Sr₂IrInN in P4/mmm, tetragonal by DFT (r2SCAN) -> imaginary part of the interband dielectric function at 3 eV 6.4, imaginary part of the interband dielectric function at 5 eV 4.3